DFT results

* tetragonal SrCrHO<sub>2</sub> (P4<sub>2</sub>/mmc): r²SCAN+rVV10 formation energy -2.16 eV/atom
* BeBrCl (Cmc21): HSE06+D3 formation energy -1.34 eV/atom
* tetragonal ordered Mg<sub>0.25</sub>Zn<sub>0.75</sub>Te (P-4m2): r²SCAN formation energy -0.68 eV/atom
* SeBr2 (Pbcn): r²SCAN+D4 formation energy -0.07 eV/atom